Calculated properties

1. single gas-phase pair of neutral Rb and Ta atoms, unrestricted formalism, lowest electronic state obtained: scalar-relativistic r2SCAN expectation value of S² at a separation of 0.35 Å 2.01, expectation value of S² at a separation of 0.4 Å 2.01, expectation value of S² at a separation of 0.45 Å 2.01, expectation value of S² at a separation of 0.5 Å 2.10, expectation value of S² at a separation of 0.6 Å 2.04, expectation value of S² at a separation of 0.7 Å 2.02
2. single gas-phase pair of neutral Ca and Kr atoms, unrestricted formalism, lowest electronic state obtained: scalar-relativistic r2SCAN expectation value of S² at a separation of 1.2 Å 2.03, expectation value of S² at a separation of 1.3 Å 0.00, expectation value of S² at a separation of 1.4 Å 0.00, expectation value of S² at a separation of 1.5 Å 0.00, expectation value of S² at a separation of 1.6 Å 0.00, expectation value of S² at a separation of 1.8 Å 0.00
3. an isolated pair of neutral Au atoms, lowest electronic state found, spin-unrestricted: scalar-relativistic r2SCAN expectation value of S² at a separation of 1.6 Å 0.00, expectation value of S² at a separation of 1.8 Å 0.00, expectation value of S² at a separation of 2 Å 0.00, expectation value of S² at a separation of 2.2 Å 0.00, expectation value of S² at a separation of 2.4 Å 0.00
4. single gas-phase pair of neutral Si and Cu atoms, unrestricted formalism, lowest electronic state obtained: scalar-relativistic r2SCAN expectation value of S² at a separation of 0.2 Å 0.75, expectation value of S² at a separation of 0.25 Å 0.76, expectation value of S² at a separation of 0.3 Å 0.76, expectation value of S² at a separation of 0.35 Å 0.90, expectation value of S² at a separation of 0.4 Å 0.75, expectation value of S² at a separation of 0.45 Å 0.76
5. single gas-phase pair of neutral Ne and Fe atoms, unrestricted formalism, lowest electronic state obtained: scalar-relativistic r2SCAN expectation value of S² at a separation of 2.8 Å 6.02
6. single gas-phase pair of neutral H and Ne atoms, unrestricted formalism, lowest electronic state obtained: scalar-relativistic r2SCAN expectation value of S² at a separation of 2 Å 0.75, expectation value of S² at a separation of 2.2 Å 0.75, expectation value of S² at a separation of 2.4 Å 0.75
7. an isolated pair of neutral Ga and Cd atoms, lowest electronic state found, spin-unrestricted: scalar-relativistic r2SCAN expectation value of S² at a separation of 1.3 Å 3.76, expectation value of S² at a separation of 1.4 Å 3.76, expectation value of S² at a separation of 1.5 Å 0.76, expectation value of S² at a separation of 1.6 Å 0.76, expectation value of S² at a separation of 1.8 Å 0.76, expectation value of S² at a separation of 2 Å 0.76
8. single gas-phase pair of neutral Zr and Xe atoms, unrestricted formalism, lowest electronic state obtained: scalar-relativistic r2SCAN expectation value of S² at a separation of 1.4 Å 6.02, expectation value of S² at a separation of 1.5 Å 1.01, expectation value of S² at a separation of 1.6 Å 1.01, expectation value of S² at a separation of 1.8 Å 2.44, expectation value of S² at a separation of 2 Å 2.44, expectation value of S² at a separation of 2.2 Å 6.01
9. single gas-phase pair of neutral H and Ge atoms, unrestricted formalism, lowest electronic state obtained: scalar-relativistic r2SCAN expectation value of S² at a separation of 1.2 Å 0.76, expectation value of S² at a separation of 1.3 Å 0.76
10. single gas-phase pair of neutral H and Zr atoms, unrestricted formalism, lowest electronic state obtained: scalar-relativistic r2SCAN expectation value of S² at a separation of 0.25 Å 8.75, expectation value of S² at a separation of 0.3 Å 8.75, expectation value of S² at a separation of 0.35 Å 8.75, expectation value of S² at a separation of 0.4 Å 8.75, expectation value of S² at a separation of 0.45 Å 3.77, expectation value of S² at a separation of 0.5 Å 3.77
11. an isolated pair of neutral Mg and Bi atoms, lowest electronic state found, spin-unrestricted: scalar-relativistic r2SCAN expectation value of S² at a separation of 2 Å 0.79, expectation value of S² at a separation of 2.2 Å 0.81, expectation value of S² at a separation of 2.4 Å 0.83, expectation value of S² at a separation of 2.6 Å 3.76
12. single gas-phase pair of neutral Rh and In atoms, unrestricted formalism, lowest electronic state obtained: scalar-relativistic r2SCAN expectation value of S² at a separation of 0.8 Å 0.00, expectation value of S² at a separation of 0.9 Å 0.00, expectation value of S² at a separation of 1 Å 2.10, expectation value of S² at a separation of 1.1 Å 2.02, expectation value of S² at a separation of 1.2 Å 2.01, expectation value of S² at a separation of 1.3 Å 0.00
13. an isolated pair of neutral He and Cs atoms, lowest electronic state found, spin-unrestricted: scalar-relativistic r2SCAN expectation value of S² at a separation of 2.4 Å 0.75, expectation value of S² at a separation of 2.6 Å 0.75, expectation value of S² at a separation of 2.8 Å 0.75, expectation value of S² at a separation of 3 Å 0.75, expectation value of S² at a separation of 3.25 Å 0.75, expectation value of S² at a separation of 3.5 Å 0.75
14. single gas-phase pair of neutral Be and Al atoms, unrestricted formalism, lowest electronic state obtained: scalar-relativistic r2SCAN expectation value of S² at a separation of 0.05 Å 0.76, expectation value of S² at a separation of 0.07 Å 0.76, expectation value of S² at a separation of 0.1 Å 0.76, expectation value of S² at a separation of 0.125 Å 0.76, expectation value of S² at a separation of 0.15 Å 0.76, expectation value of S² at a separation of 0.2 Å 0.76
15. an isolated pair of neutral V and Cs atoms, lowest electronic state found, spin-unrestricted: scalar-relativistic r2SCAN expectation value of S² at a separation of 1.3 Å 6.02, expectation value of S² at a separation of 1.4 Å 6.01, expectation value of S² at a separation of 1.5 Å 6.02, expectation value of S² at a separation of 1.6 Å 6.03, expectation value of S² at a separation of 1.8 Å 6.10, expectation value of S² at a separation of 2 Å 12
16. single gas-phase pair of neutral Kr and W atoms, unrestricted formalism, lowest electronic state obtained: scalar-relativistic r2SCAN expectation value of S² at a separation of 0.35 Å 2.01, expectation value of S² at a separation of 0.4 Å 2.01, expectation value of S² at a separation of 0.45 Å 2.01, expectation value of S² at a separation of 0.5 Å 2.07, expectation value of S² at a separation of 0.6 Å 2.02, expectation value of S² at a separation of 0.7 Å 2.01
17. single gas-phase pair of neutral Sr and Nb atoms, unrestricted formalism, lowest electronic state obtained: scalar-relativistic r2SCAN expectation value of S² at a separation of 0.3 Å 0.75, expectation value of S² at a separation of 0.35 Å 0.75, expectation value of S² at a separation of 0.4 Å 0.75, expectation value of S² at a separation of 0.45 Å 0.76, expectation value of S² at a separation of 0.5 Å 0.76, expectation value of S² at a separation of 0.6 Å 0.76
18. single gas-phase pair of neutral Cl and Re atoms, unrestricted formalism, lowest electronic state obtained: scalar-relativistic r2SCAN expectation value of S² at a separation of 0.3 Å 2.01, expectation value of S² at a separation of 0.35 Å 2.01, expectation value of S² at a separation of 0.4 Å 2.02, expectation value of S² at a separation of 0.45 Å 2.02, expectation value of S² at a separation of 0.5 Å 2.02, expectation value of S² at a separation of 0.6 Å 2.01
19. an isolated pair of neutral K and Fe atoms, lowest electronic state found, spin-unrestricted: scalar-relativistic r2SCAN expectation value of S² at a separation of 1.8 Å 3.86, expectation value of S² at a separation of 2 Å 3.88, expectation value of S² at a separation of 2.2 Å 3.90, expectation value of S² at a separation of 2.4 Å 3.95
20. an isolated pair of neutral Be and Na atoms, lowest electronic state found, spin-unrestricted: scalar-relativistic r2SCAN expectation value of S² at a separation of 0.05 Å 3.75, expectation value of S² at a separation of 0.07 Å 0.76, expectation value of S² at a separation of 0.1 Å 0.76, expectation value of S² at a separation of 0.125 Å 3.76, expectation value of S² at a separation of 0.15 Å 3.75, expectation value of S² at a separation of 0.2 Å 3.75
21. single gas-phase pair of neutral Rb and Rh atoms, unrestricted formalism, lowest electronic state obtained: scalar-relativistic r2SCAN expectation value of S² at a separation of 2.2 Å 0.31
22. single gas-phase pair of neutral Zn and W atoms, unrestricted formalism, lowest electronic state obtained: scalar-relativistic r2SCAN expectation value of S² at a separation of 1.4 Å 6.04, expectation value of S² at a separation of 1.5 Å 6.04, expectation value of S² at a separation of 1.6 Å 6.05, expectation value of S² at a separation of 1.8 Å 12.01, expectation value of S² at a separation of 2 Å 12.01, expectation value of S² at a separation of 2.2 Å 12.02
23. single gas-phase pair of neutral Kr and La atoms, unrestricted formalism, lowest electronic state obtained: scalar-relativistic r2SCAN expectation value of S² at a separation of 2.4 Å 1.49, expectation value of S² at a separation of 2.6 Å 1.53, expectation value of S² at a separation of 2.8 Å 1.56, expectation value of S² at a separation of 3 Å 3.75, expectation value of S² at a separation of 3.25 Å 3.75, expectation value of S² at a separation of 3.5 Å 3.75
24. an isolated pair of neutral P and Cr atoms, lowest electronic state found, spin-unrestricted: scalar-relativistic r2SCAN expectation value of S² at a separation of 1.8 Å 4.24, expectation value of S² at a separation of 2 Å 4.77
25. an isolated pair of neutral N and Sc atoms, lowest electronic state found, spin-unrestricted: scalar-relativistic r2SCAN expectation value of S² at a separation of 0.35 Å 1.00, expectation value of S² at a separation of 0.4 Å 1.00, expectation value of S² at a separation of 0.45 Å 1.00, expectation value of S² at a separation of 0.6 Å 2.00, expectation value of S² at a separation of 0.7 Å 2.00, expectation value of S² at a separation of 0.8 Å 0.75
26. single gas-phase pair of neutral He and Rh atoms, unrestricted formalism, lowest electronic state obtained: scalar-relativistic r2SCAN expectation value of S² at a separation of 1.3 Å 0.77, expectation value of S² at a separation of 1.4 Å 0.78, expectation value of S² at a separation of 1.5 Å 0.82, expectation value of S² at a separation of 1.6 Å 0.92, expectation value of S² at a separation of 1.8 Å 1.16, expectation value of S² at a separation of 2 Å 3.75
27. single gas-phase pair of neutral B and Cr atoms, unrestricted formalism, lowest electronic state obtained: scalar-relativistic r2SCAN expectation value of S² at a separation of 1.4 Å 3.86, expectation value of S² at a separation of 1.5 Å 3.97, expectation value of S² at a separation of 1.6 Å 8.93
28. single gas-phase pair of neutral N and Kr atoms, unrestricted formalism, lowest electronic state obtained: scalar-relativistic r2SCAN expectation value of S² at a separation of 0.125 Å 0.75, expectation value of S² at a separation of 0.15 Å 0.75, expectation value of S² at a separation of 0.2 Å 0.75, expectation value of S² at a separation of 0.25 Å 0.75, expectation value of S² at a separation of 0.3 Å 1.03, expectation value of S² at a separation of 0.35 Å 1.19
29. single gas-phase pair of neutral P and Mn atoms, unrestricted formalism, lowest electronic state obtained: scalar-relativistic r2SCAN expectation value of S² at a separation of 1.1 Å 2.01, expectation value of S² at a separation of 1.2 Å 2.01, expectation value of S² at a separation of 1.3 Å 6.03, expectation value of S² at a separation of 1.4 Å 2.08, expectation value of S² at a separation of 1.5 Å 6.08, expectation value of S² at a separation of 1.6 Å 6.14
30. an isolated pair of neutral C and Pd atoms, lowest electronic state found, spin-unrestricted: scalar-relativistic r2SCAN expectation value of S² at a separation of 1 Å 0.00, expectation value of S² at a separation of 1.1 Å 0.00, expectation value of S² at a separation of 1.2 Å 0.00, expectation value of S² at a separation of 1.3 Å 0.00, expectation value of S² at a separation of 1.4 Å 0.00, expectation value of S² at a separation of 1.5 Å 0.00
31. single gas-phase pair of neutral Co and Y atoms, unrestricted formalism, lowest electronic state obtained: scalar-relativistic r2SCAN expectation value of S² at a separation of 0.6 Å 2.02, expectation value of S² at a separation of 0.7 Å 0.00, expectation value of S² at a separation of 0.8 Å 0.00, expectation value of S² at a separation of 0.9 Å 0.00, expectation value of S² at a separation of 1 Å 0.00, expectation value of S² at a separation of 1.1 Å 0.00
32. single gas-phase pair of neutral S and Mo atoms, unrestricted formalism, lowest electronic state obtained: scalar-relativistic r2SCAN expectation value of S² at a separation of 1.8 Å 6.03, expectation value of S² at a separation of 2 Å 6.08